First-principles data

Within DD-PBE0 on HSE06 geometries, Ni replacing Y in cubic Y2O3 [Ia-3] (charge 0, spin 1/2, on the Y site with 6 O at a mean 2.28 Å, about Ci symmetry, nucleus: Y with 6 O at 2.23 to 2.34 Å, 3.96 Å from the atom with the most spin, mean of 2 alike) (remark: hardly checked against measurements for such a metal; the isotropic part lacks core polarization) is found to have a ⁸⁹Y isotropic hyperfine coupling constant of 0.46 MHz and a ⁸⁹Y dipolar hyperfine coupling constant T (A∥ = A_iso + 2T) of 0.31 MHz.

Within r2SCAN on HSE06 geometries, F on O's site next to Y on Hf's site in HfZrO4 [Pc] (polar orthorhombic phase, Hf and Zr in alternate (001) planes, charge +1, spin 1/2, on the O site with 2 Hf and 1 Zr at a mean 2.11 Å, about C1 symmetry, nucleus: Y with 1 F at 2.20 Å and 6 O at 2.20 to 2.35 Å, part of the defect, 2.35 Å from the atom with the most spin) (remark: a lower, rearranged state exists; the isotropic part lacks core polarization) is found to have a ⁸⁹Y isotropic hyperfine coupling constant of 1.31 MHz and a ⁸⁹Y dipolar hyperfine coupling constant T (A∥ = A_iso + 2T) of -0.60 MHz.

Within PBEsol on HSE06 geometries, a complex of Y replacing La and Sr replacing La in hexagonal La2O3 [P-3m1] (charge 0, spin 1/2, about C1 symmetry, nucleus: Y with 6 O at 2.21 to 2.47 Å, part of the defect, 2.42 Å from the atom with the most spin) (remark: a lower, rearranged state exists; the isotropic part lacks core polarization) is found to have a ⁸⁹Y isotropic hyperfine coupling constant of 7.10 MHz and a ⁸⁹Y dipolar hyperfine coupling constant T (A∥ = A_iso + 2T) of 0.21 MHz.

A complex of Zr replacing Hf and Y replacing Hf in m-HfO2 (charge 0, spin 1/2, about C1 symmetry, nucleus: Y with 7 O at 2.16 to 2.37 Å, part of the defect, 2.37 Å from the atom with the most spin) was studied in DD-PBE0 on HSE06 geometries (remark: the isotropic part lacks core polarization), where its ⁸⁹Y isotropic hyperfine coupling constant equals 2.67 MHz and its ⁸⁹Y dipolar hyperfine coupling constant T (A∥ = A_iso + 2T) equals -0.14 MHz.